Calculated properties

1. ZrBaP$_2$ [R$\bar{3}$m]: DFT (r2SCAN) DOS within ~0.2 eV of E$_F$ 0.131 states/eV per atom
2. Hf2NiSn3 [R-3m], on the lattice of Hf2NiAl3: hybrid DFT (HSE06) calculated bandgap energy 0.00 eV